First-principles data

With DFT (LDA), we obtain for the (0001) surface of Zr3In [#194] (10.3 Å film) (remark: doubtful: it includes the strain energy of another functional's geometry) a surface energy of 1.76 J/m².
Calculations on Ba2N6BrCl [#6] with PBEsol+D3 (remark: doubtful) yield a hole mass (harmonic mean over directions) of 6.628 m_e.
With DFT (PBEsol), we obtain for KGeVCl6 [#149] a volume of 27.5 Å³ per atom.
Calculations on the (100) surface of ZrTa2N [P4/nmm] (6.6 Å film) with BEEF-vdW (remark: doubtful: it includes the strain energy of another functional's geometry) yield a surface energy of 2.61 J/m².
With hybrid DFT (HSE06), we obtain for Ti3Pt2NiGe3 [#44] a computed smallest direct gap of 1.285 eV.
With MACE-MPA-0 (machine-learned potential), we obtain for a neutral scandium vacancy in a sheet of ScTe3 (32-atom cell, Sc-rich) a formation energy of 3.64 eV.
With DFT (r2SCAN), we obtain for the (0001) surface of Ru [#166] (4.3 Å film) a mean distance to the nearest neighbour of 2.517 Å, a distance between the film's outermost nuclei of 1.977 Å and a shortest distance between two atoms of 2.517 Å.
Calculations on a neutral La-on-Pt antisite (4-fold site) in La2IrPt3Si4 [P-4m2] (40-atom cell) with r2SCAN-L yield a density of states within about 0.4 eV of the Fermi level of 0.444 states/eV per atom.
Calculations on Mg2NiCu [#225] with MACE-MPA-0 (machine-learned potential) (remark: without LO-TO splitting) yield a highest zone-center phonon of 272 cm⁻¹.
With PET-OMAD-S (machine-learned potential), we obtain for the (110) surface of HfAgZn [#107] (10.8 Å film) a surface energy of 1.57 J/m².
Calculations on TaTe4I [#2] with HSE06+D3 yield a computed band gap of 0.74 eV.
Calculations on BeZn2Hg2Te5 [P1] with DFT (PBEsol) yield a volume of 28.9 Å³ per atom.
With MACE-MPA-0 (machine-learned potential), we obtain for the (110) surface of SrCuMnSe3 [#63] (11.2 Å film) a surface energy of 0.37 J/m².
Calculations on a gallium substitutional on zinc in cubic Zn3N2 (1 in 24) with PET-OMat-S (machine-learned potential) yield a substitution energy of -0.24 eV.
With HSE12s+SOC, we obtain for a (100)-oriented slab of ScTe4 (about 13 Å thick, with S for the outermost Te) a computed band gap of 0.00 eV.
With HISS, we obtain for the (10-10) surface of MnPdS2 [R-3m] (4.5 Å film) a magnetic moment of 0.97 μB per atom.